Computed values

Crystal; Space group; Case; Theory; Nearest-neighbor Ba-Ge distance (charge state 0) [Å]; Displacement of Ba from the lattice site in charge state 0 [Å]; Nearest-neighbor Ba-Ge distance (charge state -1) [Å]; Displacement of Ba from the lattice site in charge state -1 [Å]; Nearest-neighbor Ba-Ge distance (charge state -2) [Å]; Displacement of Ba from the lattice site in charge state -2 [Å]
zinc-blende GeSi; F-43m; Ba on Si's site; hybrid DFT (HSE06); 2.85; 1.27; 3.02; 1.28; 3.08; 1.29